r²SCAN predicts that F6MnNa2 (space group P-31m) (ferromagnetic) has an a of 5.296 Å, a lattice constant c of 4.537 Å, a mass per unit volume of 3.238 g/cm^3 and an average nearest-neighbor distance ⟨d_NN⟩ of 1.917 Å.
r²SCAN gives GaSi3Sr4 (space group Pmm2) (uniaxially strained by +1% along [001]) an a of 4.141 Å, a b-axis lattice constant of 4.779 Å, a lattice constant c of 11.62 Å, a mass per unit volume of 3.641 g/cm^3, an average nearest-neighbor distance ⟨d_NN⟩ of 2.906 Å and a minimum distance from Ga to its nearest neighbors of 2.550 Å.